DFT results

Compound & Symmetry & System & Functional & Remark & Result \\
\hline
Al4Fe5Si & P4/mmm & under biaxial strain of -3% in the (110) plane & optB86b-vdW & - & DOS near EF (about ±0.2 eV) 0.999 states/eV per atom; spin polarisation near the Fermi level -42.84 %; largest single-site spin moment (m_max) 0.671 μ_B \\
La2MgNZn & P4/mmm & - & HISS & - & DOS near EF (about ±0.2 eV) 0.549 states/eV per atom \\
PSiTe2Ti2 & P-4m2 & - & HSE06+D3(BJ) & - & ΔEf -0.89 eV per atom \\
Al2InN3 & Cmc2_1 & - & RPA@r2SCAN & - & ΔEf -1.08 eV per atom \\
ordered SrCdSi0.5Ge0.5 & P4mm & - & PBEsol & - & elastic stiffness c33 81.71 GPa; elastic stiffness c44 29.92 GPa; intraband plasma frequency ωp (E ∥ c) 0.958 eV; ν (Hill average) 0.239; vL (polycrystal) 4.001 km s⁻¹; S-wave velocity of the polycrystalline material 2.344 km s⁻¹ \\
AlMoRh6 & P4/mmm & - & PBEsol & without LO-TO splitting & top zone-centre optical mode 275 1/cm \\
Al2CoCu & Fm-3m & - & PET-OMat-S (machine-learned potential) & - & G_Hill 61.28 GPa; E_Hill 161.1 GPa; elastic stiffness c11 180.1 GPa; elastic stiffness c12 127.5 GPa; elastic stiffness c44 106.7 GPa; ν (Hill average) 0.315 \\
O4Sc2Zn & R3m & under 8 GPa pressure & r2SCAN & - & relative volume change -4.375 % \\
ordered MnS0.25Se0.25Te0.5 & R3m & - & PBEsol & - & average volume per atom 26.0 Å³ per atom \\
AgHfPdSn & F-43m & cell parameters taken from HfPdAgAl & r2SCAN & - & mean distance to the closest neighbouring atom 2.800 Å; ⟨dNN⟩ (Sn site, 8-fold coordination) 2.800 Å \\
FeNiSi8 & Cmmm & - & r2SCAN & without LO-TO splitting & top zone-centre optical mode 470 1/cm \\
antifluorite Li2Te & - & - & r2SCAN+D3(BJ) & - & low-frequency dielectric constant 7.7 \\
Ag2CdSnSe4 & I-42m & +3% biaxial strain in the (110) plane & r2SCAN & without LO-TO splitting & top zone-centre optical mode 221 1/cm \\
Pd2Ti & I4/mmm & - & PBEsol & - & ΔEf -0.64 eV per atom \\
ordered Mg0.25Cd0.75Te & P-43m & - & LDA & doubtful: it includes the strain energy of another functional's geometry & excess enthalpy over a mechanical mixture of F-43m CdTe and F-43m MgTe 2.365 meV/atom \\
ordered NbSe1.75S0.25 & P3m1 & - & rVV10 & - & average volume per atom 22.4 Å³ per atom \\
ordered Cd0.25Hg0.25Zn0.5Se & I-4 & - & PBEsol & without LO-TO splitting & top zone-centre optical mode 218 1/cm \\
RbCdYBr3Cl3 & P1 & - & PET-MAD-S 1.6 (machine-learned potential) & - & average volume per atom 35.3 Å³ per atom \\
Pt3Sc2Ti & Immm & - & HSE06 & - & DOS near EF (about ±0.2 eV) 0.337 states/eV per atom \\
MgLa2 & Cmcm & +1% biaxial strain in the (001) plane, other dimensions held & SevenNet-l3i5 (machine-learned potential) & without LO-TO splitting & top zone-centre optical mode 166 1/cm \\
CoF6W & R-3 & cell parameters taken from MnWF6 & PBEsol & - & computed bandgap 0.00 eV \\
Al2AsBi3In2 & Pmm2 & - & HISS & - & average volume per atom 31.8 Å³ per atom \\
Al3BP3Sb & Pmm2 & cell parameters taken from Al3BP3As & AM05 & - & DOS near EF (about ±0.4 eV) 0.098 states/eV per atom \\
Ag2GeMgSe4 & I-4 & - & PBEsol & - & me* 0.07 m0 \\
InIrRhTi & I-4m2 & - & r2SCAN & - & lowest zone-center optical phonon frequency (negative if imaginary) 137.3 1/cm \\
AuBTi & Cmcm & - & BEEF-vdW & - & computed bandgap 0.00 eV \\
AgBaGe3 & I4mm & - & MACE-MPA-0 (machine-learned potential) & - & K0 53 GPa \\
ordered InSe0.75S0.25 & R3m & under biaxial strain of +2% in the (0001) plane & r2SCAN & - & computed bandgap 0.56 eV \\
ZnSnBi2 & I-42d & +0.75% uniaxial strain along [001] & PBEsol & - & DOS near EF (about ±0.2 eV) 0.106 states/eV per atom; energy relative to the unstrained structure 0.190 meV/atom; stress along the uniaxial loading direction (positive for tension) 0.230 GPa \\
Ba3OTe2 & P-3m1 & - & PBEsol & without LO-TO splitting & top zone-centre optical mode 235 1/cm \\
Heusler Fe2GaMn & - & - & r2SCAN & not the ground state & average volume per atom 12.4 Å³ per atom \\
CaCuPtSr & F-43m & - & LDA & - & computed bandgap 0.00 eV \\